Calculated properties

DFT-r2SCAN predicts that a native O interstitial (O(i)) in ordered Hf0.5Zr0.5O2 in Pc, monoclinic (net spin 1 μB at charge +1 and 0 μB at charge 0) (remark: one charge is never the lowest (negative U); this method missed its lab check) has a (+1/0) level relative to the valence band maximum of 0.17 eV and a donor ionization energy (+1/0) of 4.30 eV.

HISS predicts that interstitial O near the interface of Al2O3 on cation-terminated In0.5Ga0.5As(001) (0.7 Å into the In0.5Ga0.5As from interface 2, the lower cation-terminated (001) face of In0.5Ga0.5As against Al2O3, bonded to 1 Al + 1 Ga + 1 In at charge 0, bonded to 1 Al + 1 Ga at charge -2) (remark: one site in one model; the defect moves or rebonds away from this site; not converged with the cell's size; the same calculation in HSE06 missed its lab check) has a defect effective U parameter centered on charge state -1 of -1.23 eV.